DFT results

formula, symmetry, case, functional, remark, result
one N atom on free-standing pristine monolayer 1H-WS2, -, -, r2SCAN+rVV10, r2SCAN+rVV10 missed the one such barrier measured; bonds of the sheet break open; the atom probably desorbs more easily than it passes; a lower state that displaces an atom of the sheet isn't counted, barrier to pass through the sheet from its deepest site 1.48 eV
amorphous InGaZnO4 of low density (5.24 g/cm³), -, "O atom (bonded to 1 In and 2 Ga at 1.84 to 2.11 Å) (the higher in coupling of 2 such), defect-free, quenched sample 1", LAK on r2SCAN geometries, such values missed their lab check; a learned potential made the glass, ¹⁷O quadrupole coupling constant (C_Q) 4.76 MHz
Si-I, -, "Ga_{Si}–Ga_{Si}, charge -1, spin 1/2, about D3d symmetry, nucleus: Si with 4 Si at 2.36 Å, 6.54 Å from the atom with the most spin, mean of 6 alike", r2SCAN on HSE06 geometries, -, site spin magnetisation (Voronoi-cell integration) 0.002 electrons
adsorbed-state conversion of Ti(NH)I3 into Ti(HI)NI2 on (100)-oriented TiN with nitrogen/titanium surface termination, -, -, harmonic transition-state theory on optB88-vdW//rev-vdW-DF2, the same calculation in rev-vdW-DF2 missed its lab check on barriers; a bond is so stretched that an adsorbate may be little more than its pieces, common logarithm of the rate constant of the back reaction in s⁻¹ at 300 °C 10.5
SiH2I2 on α-cristobalite SiO2(101) with 2.4 trimethylsiloxy and 2.4 OH groups per nm², -, "not dissociated, surface concentration 0.61E14 cm-2", ωB97M-V//r2SCAN+rVV10, not checked against measurements; one of several forms of this termination, "adsorption energy, defined as E(adsorbate/surface) − E(surface) − E(free adsorbate) -0.56 eV"
decomposition of adsorbed CCCHCHCCC to adsorbed CCHCHCC and adsorbed C2 on the Mo(110) surface, -, -, rev-vdW-DF2, this method missed its lab check; the saddle has no imaginary mode on a rigid slab, activation energy from the adsorbed reactant 1.05 eV
reaction InCl2(OSiH3)(g) + e⁻ → InCl(OSiH3)(g) + Cl⁻(g), -, -, r2SCAN-D4//ωB97X-D3(BJ), not checked against measurements, thermochemical threshold at 0 K 0.03 eV
gas-phase dissociation BMe2F⁺ → BMeF + CH3⁺, -, -, ωB97M-V//ωB97X-D3(BJ), not checked against measurements, ΔE of dissociation at 0 K 3.96 eV
gas-phase reaction between RuOF4 and BH3 yielding the addition product RuH(BH2O)F4, -, -, ωB97M-V on a saddle from the learned potential OrbMol-v2, not checked against measurements; DFT didn't confirm this saddle, "TS electronic energy relative to the isolated reactants (singlet surface, step 1 of 2) 20.1 kJ/mol; TS electronic energy relative to the isolated reactants (singlet surface, step 2 of 2) -8.2 kJ/mol"
bare Ru(0001), -, "inhibitor layer of 1,3-dimethylimidazol-2-ylidene (bound by IMe → C5H7N2* + ½ H2), 1.57 nm² cell", RPBE//r2SCAN+rVV10, r2SCAN+rVV10 missed its lab check on layers' densities and losses, "saturation packing density, limited by available sites or by a loss of over 2.0 eV in energy gain relative to the first molecule 3.2 molecules per nm²"
"SiMe3(NHSiMe3) adsorbed on hydroxylated α-Al2O3(0001), with 15.3 bridging OH per nm²", -, "not dissociated, surface concentration 0.73E14 cm-2", r2SCAN+rVV10, -, "closest H···O hydrogen-bonding contact, adsorbate N-H as donor 2.27 Å; largest change in N-H bond length on adsorption 0.011 Å"
monoclinic HfO2, P21/c, "Si_{Hf} defect, charge -1, spin 1/2, about C1 symmetry, nucleus: Hf with 7 O at 2.03 to 2.24 Å, 3.46 Å from the atom with the most spin", PBEsol on HSE06 geometries, -, site spin magnetisation (Voronoi-cell integration) 0.011 electrons